* intermetallic BaMgPdGa in #160: r²SCAN interband ε2 (3 eV) 6.1, interband ε2 (5 eV) 4.0
* intermetallic CaLa2Ga6 in #191: r²SCAN interband ε2 (0.5 eV) 32, interband ε2 (0.75 eV) 27, interband ε2 (1 eV) 24, interband ε2 (1.25 eV) 15, interband ε2 (1.5 eV) 22, interband ε2 (2 eV) 13
* Ag6Ga2Al in P-1: r²SCAN interband ε2 (0.5 eV) 93, interband ε2 (0.75 eV) 59, interband ε2 (1 eV) 41, interband ε2 (1.25 eV) 31, interband ε2 (1.5 eV) 26, interband ε2 (2 eV) 19
* Nb2Ni2Sn in Cmmm: r²SCAN interband ε2 (0.5 eV) 54, interband ε2 (0.75 eV) 40, interband ε2 (1 eV) 32, interband ε2 (1.25 eV) 25, interband ε2 (1.5 eV) 28, interband ε2 (2 eV) 26
* Y3Mg4Ag in P4/mmm: r²SCAN interband ε2 (0.5 eV) 56, interband ε2 (0.75 eV) 44, interband ε2 (1 eV) 39, interband ε2 (1.25 eV) 30, interband ε2 (1.5 eV) 26, interband ε2 (2 eV) 16
* CuPdOSe in #129: r²SCAN interband ε2 (0.5 eV) 11, interband ε2 (0.75 eV) 12, interband ε2 (1 eV) 17, interband ε2 (1.25 eV) 17, interband ε2 (1.5 eV) 18, interband ε2 (2 eV) 14
* intermetallic ZrRuRhIn in #216: r²SCAN interband ε2 (3 eV) 22, interband ε2 (5 eV) 11
* zirconium rhodium silicide (Zr2RhSi) in #38: r²SCAN interband ε2 (3 eV) 16, interband ε2 (5 eV) 9.4